Calculated properties

Within G0W0+BSE, KLi2F3 in Immm, No. 71 (+1.6% biaxial strain in the (010) plane, other dimensions held) is found to have an Eb^exc of the direct-exciton ground state of 1.766 eV, an energy of the lowest optically active exciton of 9.889 eV and a refractive index at 589 nm including excitonic effects of 1.406.
Within HSE06+BSE, MgZrTiO5 in Cmc21, No. 36 is found to have an Eb^exc of the direct-exciton ground state of 1.008 eV, an energy of the lowest optically active exciton of 4.068 eV and a refractive index at 589 nm including excitonic effects of 2.147.
CaC2-type strontium carbide (-2.4% biaxial strain in the (110) plane) was studied in HSE06+BSE, where its Eb^exc of the direct-exciton ground state equals 0.715 eV and its refractive index at 589 nm including excitonic effects equals 2.021.
lithium zinc phosphate in I-4, No. 82 was studied in HSE06+BSE, where its Eb^exc of the direct-exciton ground state equals 1.387 eV, its energy of the lowest optically active exciton equals 5.769 eV and its refractive index at 589 nm including excitonic effects equals 1.651.
Within HSE06+BSE, sodium bismuth fluoride in P4/mmm, No. 123 is found to have an Eb^exc of the direct-exciton ground state of 1.106 eV, an energy of the lowest optically active exciton of 5.153 eV and a refractive index at 589 nm including excitonic effects of 1.842.
Within HSE06+BSE, KNa2TlBrCl3 in Pm (-3% biaxial strain in the (001) plane) is found to have an Eb^exc of the direct-exciton ground state of 0.787 eV, an energy of the lowest optically active exciton of 3.777 eV and a refractive index at 589 nm including excitonic effects of 2.022.
Within HSE06+BSE, KGaC2O6 in R-3, No. 148 (on the lattice of KAlC2O6) is found to have an Eb^exc of the direct-exciton ground state of 2.563 eV, an energy of the lowest optically active exciton of 5.418 eV and a refractive index at 589 nm including excitonic effects of 1.752.
ordered Cs0.5Rb0.5Br in R-3m, No. 166 (at 3 GPa) was studied in HSE06+BSE, where its Eb^exc of the direct-exciton ground state equals 0.694 eV, its energy of the lowest optically active exciton equals 5.180 eV and its refractive index at 589 nm including excitonic effects equals 1.835.